Simulation summary

[r2SCAN+rVV10] Ge(100)-(2×1) with every dimer capped by one SH and one H, the SH groups aligned on one side of the row, surface S atom (bonded to H and Ge, and to Zn of the adsorbate; 0.2 Å below the adsorbate-free surface's top heavy atom) beside the adsorbed product of the step S-H* + ZnEt2 → S-ZnEt* + C2H6, adsorbed at a surface density of 0.78 × 10¹⁴ per cm² (remark: the product may have lower forms): bond distance R(S–H) = 1.35 Å, bond distance R(S–Ge) = 2.29 Å, surface–adsorbate S–Zn bond length = 2.62 Å